Formula, Space group, Case, Method, N(E) within ~0.2 eV of E_F [states/eV per atom]
tetragonal Hf5Fe4Zn (110) surface, "P4/mmm, No. 123", 8.8 Å thick, SG4, 0.921